* SrCaU₂O₈ [P2/m]: HSE06 (remark: doubtful: it includes the strain energy of another functional's geometry) SrUO₄–CaUO₄ mixing energy (R-3m endmembers as reference) 6.514 meV/atom